We ran HSE06 on r²SCAN geometries on an O atom (bonded to 2 In and 1 Zn; 3.08 Å from the defect) at an O vacancy holding one H (charge +1; as H on metal; the missing O was bonded to 2 In and 1 Ga; nearest metals Ga at 1.7 Å, In at 2.0 Å, In at 2.4 Å, Ga at 3.3 Å and Zn at 3.8 Å) in amorphous InGaZnO4 of low density (4.75 g/cm³) (remark: such values missed their lab check; a learned potential made the glass) and found that its ¹⁷O QCC (C_Q) is 5.60 MHz.